* CrHfP (Pnma): vdW-DF-cx net magnetization 0.3 Bohr magnetons per atom
* B2 RuAl (Pm-3m), Rh substituting for Ru, 1 in 16: HSE electronic DOS in a window of about ±0.4 eV centered on the Fermi energy 0.564 states/eV per atom
* BiAg₂SbSe₄(110) slab (Imma), slab thickness = 5.7 Å: r²SCAN conduction band minimum below the vacuum level 3.5 eV
* InGeTe₂ (R3̄m): r²SCAN mean atomic volume 28 Å3/atom